Calculated properties

amorphous GeSiSbSe (atomic ratio Ge:Si:Sb:Se = 36:15:18:31)
functional: r²SCAN with HSE06's shift
remark: a learned potential made the glass
refractive index at 1550 nm: 4.023

amorphous GeTeSe (atomic ratio Ge:Te:Se = 15:70:15)
functional: r²SCAN with HSE06's shift
remark: a learned potential made the glass
refractive index at 1550 nm: 4.190

amorphous InGeSe (atomic ratio In:Ge:Se = 5:36:59)
functional: r²SCAN with HSE06's shift
remark: a learned potential made the glass
refractive index at 1550 nm: 2.818

amorphous GeAsTe (atomic ratio Ge:As:Te = 39:26:35)
functional: r²SCAN with HSE06's shift
remark: a learned potential made the glass
refractive index at 1550 nm: 4.528

amorphous GeSbS (atomic ratio Ge:Sb:S = 18:47:35)
functional: r²SCAN with HSE06's shift
remark: a learned potential made the glass
refractive index at 1550 nm: 4.262

amorphous GeAsTe (atomic ratio Ge:As:Te = 30:32:38)
functional: r²SCAN with HSE06's shift
remark: a learned potential made the glass
refractive index at 1550 nm: 4.574

amorphous Ge30Te37Se33
functional: r²SCAN with HSE06's shift
remark: a learned potential made the glass
refractive index at 1550 nm: 3.357

amorphous GeSeS (atomic ratio Ge:Se:S = 49:14:37)
functional: r²SCAN with HSE06's shift
remark: a learned potential made the glass
refractive index at 1550 nm: 3.206

amorphous Sb24Ge10Se66
functional: r²SCAN with HSE06's shift
remark: a learned potential made the glass
refractive index at 1550 nm: 2.977

amorphous GeSeS (atomic ratio Ge:Se:S = 5:78:17)
functional: r²SCAN with HSE06's shift
remark: a learned potential made the glass
refractive index at 1550 nm: 2.480

amorphous As39Ge30Se31
functional: r²SCAN with HSE06's shift
remark: a learned potential made the glass
refractive index at 1550 nm: 3.629

amorphous GaAsTe (atomic ratio Ga:As:Te = 5:30:65)
functional: r²SCAN with HSE06's shift
remark: a learned potential made the glass
refractive index at 1550 nm: 4.496